{"formula": "hydrogen-terminated Ge(111) surface", "case": "reaction GaCH3(g) + H* → GaH(CH3)* (insertion in a surface bond) at a surface Ge atom, 1.25 nm² slab cell", "xc": "transition-state theory on rev-vdW-DF2//r²SCAN+rVV10", "remark": "not checked against measurements", "log10 of the rate of crossing the barrier in s⁻¹ (from the gas at 1 Torr, per free site, 300 °C)": 0.6, "log10 of the rate of crossing the barrier in s⁻¹ (from the gas at 1 Torr, per free site, 400 °C)": 0.9, "log10 of the rate of crossing the barrier in s⁻¹ (from the gas at 1 Torr, per free site, 500 °C)": 1.1, "log10 of the rate constant of crossing the barrier in s⁻¹ (from the adsorbed state, 300 °C)": 9.1, "log10 of the rate constant of crossing the barrier in s⁻¹ (from the adsorbed state, 400 °C)": 9.5, "log10 of the rate constant of crossing the barrier in s⁻¹ (from the adsorbed state, 500 °C)": 9.8}
{"formula": "α-quartz SiO2(10-10) surface with 7.6 vicinal Si-OH groups per nm²", "case": "etch step (*O)3Si(OH) + H2O(g) → (*O)2Si(OH)2 + *OH (H2O breaking the Si-O back bond, with a neighbouring group of the surface as the proton's relay), periodic slab with a lateral area of 1.31 nm²", "xc": "transition-state theory on HSE06-D3(BJ)//r²SCAN+rVV10 with a ωB97M-V cluster correction", "remark": "r2SCAN+rVV10 missed its lab check on barriers", "log10 of the rate of crossing the barrier in s⁻¹ (from the gas at 1 Torr, per free site, 25 °C)": -33.7, "log10 of the rate of crossing the barrier in s⁻¹ (from the gas at 1 Torr, per free site, 250 °C)": -18.8, "log10 of the rate of crossing the barrier in s⁻¹ (from the gas at 1 Torr, per free site, 600 °C)": -10.8, "log10 of the rate constant of crossing the barrier in s⁻¹ (from the adsorbed state, 25 °C)": -32.4, "log10 of the rate constant of crossing the barrier in s⁻¹ (from the adsorbed state, 250 °C)": -13.6, "log10 of the rate constant of crossing the barrier in s⁻¹ (from the adsorbed state, 600 °C)": -3.6}